Computed values

## tetragonal BaTiO₃(100)/cubic SrTiO₃(100)
r²SCAN+rVV10 results
dipole potential step across the interface: 2.97 eV

## scandium platinum telluride (Sc₇Pt₂Te₂) (space group Imm2)
r2SCAN meta-GGA results
platinum electric field gradient (Vzz): 30.2 ×10²¹ V/m²
Pt quadrupolar asymmetry parameter ηQ: 0.31

## Ti-Au-Zn compound TiAuZn₆ (space group P4/mmm)
r2SCAN meta-GGA results
unsigned quadrupole coupling constant (QCC) of Au: 63.8 MHz
max. NQR freq. (Au): 31.9 MHz

## Ti2Mn2RuIrSi2 (space group P-4m2)
r2SCAN meta-GGA results
quadratic spin-wave dispersion coefficient: 741 meV Å²
exchange stiffness constant Aex: 2.7 pJ/m

## Ti-Ir-Al compound TiIrAl₃ (space group Pm3̄m)
r2SCAN meta-GGA results
unsigned quadrupole coupling constant (QCC) of Ir: 31.1 MHz
max. NQR freq. (Ir): 16.3 MHz

## Ag₂VO₂(AsO₄) (space group P1̄), Mo on the vanadium site, in the growth that favours it most
r²SCAN with HSE06 band edges results
remark: further charges may be stable
formation energy at the VBM for charge state +1: -1.24 eV
formation energy at the VBM for charge state 0: 0.79 eV

## rubidium copper sulfide (RbCu₃S₂) (space group C2/m)
r2SCAN meta-GGA results
hole effective mass including the polaron correction: 1.8 m_e

## BaSrMgWO6 (space group F-43m), at 300 K
r2SCAN meta-GGA results
ω at 50% κph accumulation (100 nm grains): 135 cm-1
ω at 90% κph accumulation (100 nm grains): 379 cm-1

## iron tantalum sulfide (FeTa₂S₆) (space group Cm)
HSE06 with spin–orbit coupling results
S (undoped, highest-σ direction, 900 K): -212 μV K⁻¹
Seebeck coefficient α without doping (second most conductive axis, T = 900 K): -179 μV K⁻¹
intrinsic thermopower along the third most conductive direction at 900 K: -582 μV K⁻¹

## rubidium sodium chromium fluoride (RbNa₂CrF₈) (space group P1̄)
r²SCAN+U results
DOS effective mass md* of the conduction band: 18 m_e
conduction band effective density of states Nc at 300 K: 1.9e+21 cm⁻³
energy distance to the next-lowest conduction band with the same spin orientation: 0.00 eV
absolute energy difference between the majority- and minority-spin conduction band edges: 0.27 eV
effective mass of holes: 11 m_e
valence-band density-of-states effective mass: 6.0 m_e

## LaAgSb2 (space group P4/nmm), holes
r²SCAN with spin–orbit coupling results
remark: The undoped crystal's own electrons and holes change the coefficient by 10 μV/K or more up to 10²¹ per cm³ at 300 K, up to 10²¹ at 600 K and up to 10²¹ at 900 K, and the second set's often at heavier doping and lower temperature too. Those values, of which some even have their sign reversed, hang on the overlap, and on giving electrons and holes the same relaxation time. r2SCAN can close a real gap
Seebeck coefficient at 900 K and a carrier concentration of 1e+18 cm⁻³: -29 μV K⁻¹
Seebeck coefficient at 900 K and a carrier concentration of 1e+19 cm⁻³: -29 μV K⁻¹
Seebeck coefficient at 900 K and a carrier concentration of 1e+20 cm⁻³: -31 μV K⁻¹

## Co-Ni compound Co₃Ni₂ (space group P4/mmm)
r²SCAN with spin–orbit coupling results
magnetocrystalline anisotropy coefficient: 0.50 MJ/m³
magnetocrystalline energy: 0.033 meV per magnetic atom
anisotropy field Ba: 0.82 T
magnetic hardness parameter κ: 0.52
theoretical (BH)_max: 464 kJ/m³

## CaMg(TeO3)2 (space group C2/c)
r2SCAN meta-GGA results
hole effective mass including the polaron correction: 8.6 m_e

## potassium mercury nickel bromide (K₂Hg₂NiBr₈) (space group C2/m)
r²SCAN+U+rVV10 results
CBM effective mass: 10.00 m_e

## strontium copper scandium selenide (SrCuScSe₃) (space group P2₁/m), Zr on the Sc site
HSE06 hybrid DFT results
remark: further charges may be stable
(+1/0) charge transition level above the VBM: 1.07 eV
(+1/0) charge transition level below the CBM: 0.24 eV

## quartz-type BPO4 (space group P3121), holes
HSE06 with spin–orbit coupling results
largest ratio of power factor to scattering time at 600 K: 29 ×10¹⁰ W/(m K² s)

## La-Cu-Au-Sn compound La₂Cu₄AuSn₃ (space group P4̄m2)
r2SCAN meta-GGA results
gold electric field gradient (Vzz): 19.8 ×10²¹ V/m²
Au quadrupolar asymmetry parameter ηQ: 0.00

## Nb-V-Sn compound NbVSn₄ (space group I4/mcm)
r2SCAN meta-GGA results
mean spins by Hirshfeld partitioning (V): 1.55 μB

## Zr-Ir-Ga compound Zr₄IrGa (space group P4/mcc), Ir-193 Mossbauer data
r2SCAN meta-GGA results
electric quadrupole splitting at the iridium nucleus: -4.11 mm/s
iridium electric field gradient (Vzz): -26.6 ×10²¹ V/m²
Ir quadrupolar asymmetry parameter ηQ: 0.00

## ErPt₃/CdZnTe₂(110)
r²SCAN with HSE06 band edges results
remark: this method failed its lab check; 4f levels left out
n-SBH: 0.70 eV
p-SBH: 0.77 eV

## LiCa3OsO6 (space group R-3c), neutral Ca vacancy, Ca-rich
r2SCAN meta-GGA results
unrelaxed defect formation energy: 7.97 eV

## CaLa2Co (space group R3m)
r2SCAN meta-GGA results
average volume per atom: 34.4 Å3/atom

## Zr-Au-Ga-Al compound ZrAuGaAl (space group Pmmm), Au-197 Mossbauer data
r2SCAN meta-GGA results
electric quadrupole splitting at the gold nucleus: 2.19 mm/s
gold electric field gradient (Vzz): 20.1 ×10²¹ V/m²
Au quadrupolar asymmetry parameter ηQ: 0.42

## Sr-Pt-In compound SrPt₃In₂ (space group P6/mmm)
r2SCAN meta-GGA results
platinum electric field gradient (Vzz): -10.7 ×10²¹ V/m²
Pt quadrupolar asymmetry parameter ηQ: 0.09